{"formula": "SrMgGa4", "sg": "P-6m2", "case": "(11-20) surface, 11.0 Å slab", "xc": "vdW-DF3-opt2", "remark": "doubtful: it includes the strain energy of another functional's geometry", "surface formation energy [J/m^2]": 0.79}